Simulation summary

We ran MS1 on Hf3SSe5 [P31m, No. 157] and found that its orientationally averaged effective hole mass (harmonic average) is 0.289 m₀. When Rb2SrMgSb2 [P-4m2, No. 115] is calculated with optB88-vdW (remark: doubtful), the orientationally averaged effective hole mass (harmonic average) is 2.522 m₀. When MgHgSeTe [Cm, No. 8] is calculated with HISS, the orientationally averaged effective hole mass (harmonic average) is 0.255 m₀. When BeZn3S4 [P3m1, No. 156] is calculated with PBEsol, the orientationally averaged effective hole mass (harmonic average) is 0.489 m₀, the G_Hill is 37.82 GPa, the Young's modulus (Voigt–Reuss–Hill average) is 98.31 GPa, the single-crystal elastic constant C11 is 130.7 GPa and the single-crystal elastic constant C12 is 58.53 GPa.